First-principles data

We ran HSE06 on S_O in corundum (alumina) (M_tot = 1 μ_B at q = +3, M_tot = 0 μ_B at q = +2, metastable state at q = +2) (remark: it has rearranged away from the named sites; one charge is never the lowest (negative U)) and found that its (2+/3+) thermodynamic transition level above the valence band edge is 1.84 eV and its (2+/3+) thermodynamic transition level below the conduction band edge is 6.28 eV.
When interstitial C in 4H-SiC (P63mc) (net spin 2 μB at charge 0 and 1 μB at charge -1, in a metastable form at charge -1) is calculated with DD-r²SCAN (remark: the spin is unsure), the (1-/0) thermodynamic transition level above the valence band edge is 3.03 eV and the (1-/0) thermodynamic transition level below the conduction band edge is 0.48 eV.
We ran HISS on V_O in low quartz (silica) (overall spin moment 0 μB when the defect charge is 0, 1 μB when it is -1) (remark: the same atoms are lower as another defect; this method missed its lab check) and found that its (1-/0) thermodynamic transition level above the valence band edge is 8.64 eV and its (1-/0) thermodynamic transition level below the conduction band edge is 0.34 eV.
When Y on Si's site in α-Si3N4 (P31c) (on the 6c site with 4 N neighbours at a mean 1.74 Å) is calculated with DD-RSH-CAM (remark: the carriers may be the host's own; a charge may not be stable; this method missed its lab check), the (2+/3+) thermodynamic transition level above the valence band edge is 0.55 eV, the (2+/3+) thermodynamic transition level below the conduction band edge is 6.70 eV, the (1+/2+) thermodynamic transition level above the valence band edge is 0.86 eV, the (1+/2+) thermodynamic transition level below the conduction band edge is 6.39 eV, the (0/1+) thermodynamic transition level above the valence band edge is 1.11 eV and the (0/1+) thermodynamic transition level below the conduction band edge is 6.14 eV.
We ran r2SCAN on Co_i in m-hafnium oxide (M_tot = 2 μ_B at q = +1, M_tot = 1 μ_B at q = 0, metastable state at q = 0) (remark: this method missed its lab check) and found that its (0/1+) thermodynamic transition level above the valence band edge is 3.61 eV and its (0/1+) thermodynamic transition level below the conduction band edge is 0.98 eV.
When Nb on In's site in zinc-blende InAs (F-43m) is calculated with DD-RSH-CAM (remark: spin-orbit coupling matters here, and is left out; less sure for a partly filled d or f shell; this method missed its lab check), the (0/1+) thermodynamic transition level above the valence band edge is 0.33 eV and the (0/1+) thermodynamic transition level below the conduction band edge is 0.21 eV.
We ran r2SCAN on low-density amorphous InGaZnO4 (5.53 g/cm³) with one O atom replaced by N (where the host O had one 1.96 Å bond to Zn and two bonds to In of 2.05 and 2.07 Å) (remark: a learned potential made the glass; not checked against measurements, and a related check on crystals missed; one site in one model; includes a lasting rearrangement of the glass) and found that its (1-/1+) thermodynamic transition level above the valence band edge is 0.38 eV.
We ran DD-RSH-CAM on interstitial Cl in ZrO2 (Pca21) (remark: a lower state may be missing; the guest may have taken a host atom's site; this method missed its lab check) and found that its (1-/1+) thermodynamic transition level above the valence band edge is 2.92 eV, its (1-/1+) thermodynamic transition level below the conduction band edge is 3.55 eV, its (2-/1-) thermodynamic transition level above the valence band edge is 5.52 eV and its (2-/1-) thermodynamic transition level below the conduction band edge is 0.94 eV.
When Ti_i in wurtzite gallium nitride (overall spin moment 1 μB when the defect charge is +3, 2 μB when it is +2) is calculated with HISS (remark: this method missed its lab check), the (2+/3+) thermodynamic transition level above the valence band edge is 2.13 eV and the (2+/3+) thermodynamic transition level below the conduction band edge is 1.93 eV.
When the Ge vacancy in free-standing puckered monolayer GeS is calculated with dielectric-dependent range-separated hybrid r²SCAN (remark: one charge is never the lowest in HSE06 (negative U); such values missed their lab check), the (1-/0) thermodynamic transition level above the valence band edge is 2.10 eV, the (1-/0) thermodynamic transition level below the conduction band edge is 1.36 eV, the vacuum-referenced (0/-1) charge transition level is -4.04 eV, the (2-/1-) thermodynamic transition level above the valence band edge is 2.09 eV, the (2-/1-) thermodynamic transition level below the conduction band edge is 1.37 eV and the vacuum-referenced (-1/-2) charge transition level is -4.05 eV.
When H_i in cubic gallium phosphide is calculated with HSE06, the (1-/1+) thermodynamic transition level above the valence band edge is 1.29 eV and the (1-/1+) thermodynamic transition level below the conduction band edge is 0.97 eV.
We ran HSE06 on interstitial Cr in HfZrO4 (Cmmm) (remark: a lower state may be missing; less sure for a partly filled d or f shell; the host's gap may be too narrow; this method missed its lab check) and found that its (0/1+) thermodynamic transition level above the valence band edge is 5.16 eV and its (0/1+) thermodynamic transition level below the conduction band edge is 0.16 eV.